r2SCAN meta-GGA gives La2LuO6Y (P3m1, no. 156) a theoretical direct band gap of 3.972 eV.
r2SCAN meta-GGA predicts that Cd5S3Se3Zn (P3m1, no. 156) (+0.5% (0001) biaxial strain) has a theoretical direct band gap of 1.159 eV.
DFT (PBE) predicts that dicalcium nitride hydride (P-3m1, no. 164) has a theoretical direct band gap of 1.880 eV.
HSE06 hybrid DFT gives a sheet of bismuth triselenide (isotropic in-plane strain of +1%) a theoretical direct band gap of 1.746 eV.